Formula; Space group; System; Method; Remark; Result
trigonal SiSn; P-3m1; P-for-Si substitution (next to 4 Sn), doped with 6.25% phosphorus; DFT (r2SCAN); -; "lattice parameter a 4.259 Å; c 13.86 Å; mean distance between the dopant and its 4 nearest neighbours 2.632 Å; change in average atomic volume 0.293 %"
tetragonal TiV2(110) surface; I4/mmm; thickness t = 4.3 Å; DFT (r2SCAN); -; surface energy 2.33 J/m2
tetragonal scheelite BiVO4; I41/a; Ag-for-vanadium substitution, 1 out of 4; DFT (r2SCAN); -; energy of substitution 11.79 eV
tetragonal TiAgAl2; P4/mmm; neutral Ti on the Ag site, cell size N_atoms = 32; DFT (r2SCAN); -; DOS near E_F (about ±0.4 eV) 0.547 states/eV per atom
TiTaCo4Pt2; Pmm2; neutral Ti-on-Ta antisite, 32-atom cell; DFT (r2SCAN); doubtful; "DOS near E_F (about ±0.4 eV) 0.501 states/eV per atom; spin polarisation near the Fermi level -75.16 %; total magnetization of the cell 11.98 Bohr magnetons; largest on-site spin moment 1.460 Bohr magnetons"
Cu2HgGeSe2Te2; Fmm2; (110) surface, 6.0 Å film; hybrid DFT (HSE06); -; computed E_g^dir 1.352 eV
Mn16SiGe; C2/m; -; DFT (PBEsol); -; E_f -0.10 eV/atom
trigonal Sc2C(10-10) surface; P-3m1; thickness t = 14.2 Å; MS-PBEl; -; computed E_gap 0.00 eV
hexagonal CaCo3B2; P6/mmm; neutral interstitial C, cell size N_atoms = 36; DFT (r2SCAN); -; largest displacement magnitude among host-lattice atoms 0.743 Å
orthorhombic Sc2SbSe(001) surface; Pnma; thickness t = 20.2 Å; hybrid DFT (HSE06); -; computed E_gap 0.00 eV
tetragonal Sr2RuPt3Ge4; P-4m2; Au-for-Pt substitution (4-fold site), 1 out of 9; hybrid DFT (HSE06); -; DOS near E_F (about ±0.4 eV) 0.317 states/eV per atom
tetragonal CaCuAl(100) surface; I4/mmm; thickness t = 6.5 Å; MS0; -; computed E_gap 0.00 eV
AgZn2AlS4; I-42m; -; hybrid DFT (HSE06); -; harmonic mean of the directional hole effective masses 0.698 m0
orthorhombic Cs2As3; Fmmm; -; evGW0@r2SCAN; -; computed E_gap 1.63 eV
monoclinic CoSI; C2/m; 2D form, 1 layer thick; hybrid DFT (HSE06); -; electron affinity 4.10 eV
triclinic Zr6B2CS3; P-1; -; hybrid DFT (HSE06); -; DOS near E_F (about ±0.4 eV) 0.265 states/eV per atom
TaNb2; I4/mmm; (001) surface, 4.9 Å film; r2SCAN+SOC; -; surface energy 2.37 J/m2
hexagonal YPtP(11-20) surface; P-6m2; thickness t = 12.2 Å; DFT (PBEsol); -; DOS near E_F (about ±0.2 eV) 0.382 states/eV per atom
orthorhombic BaSO4(001) surface; Pnma; thickness t = 3.6 Å; DFT (PBEsol); -; surface energy 0.37 J/m2
trigonal BaGaGeH(11-20) surface; P3m1; thickness t = 4.3 Å; HISS+SOC; -; electron affinity 2.74 eV
tetragonal SrZrPt2(110) surface; P4/mmm; thickness t = 12.0 Å; optB86b-vdW; -; workfunction 3.18 eV
Cu2ZnSnS4; I-4; -; SCAN; -; "computed largest energy gap near the Fermi level 0.436 eV; computed energy separation between the highest filled and lowest empty states 0.436 eV"
In2GaP2As; P-3m1; -; PET-OMat-S (machine-learned potential); without LO-TO splitting; highest optical phonon frequency at Γ 212 cm⁻¹
Hf2NiP; P21/m; (010) surface, 7.1 Å film; DFT-LDA; -; workfunction 3.64 eV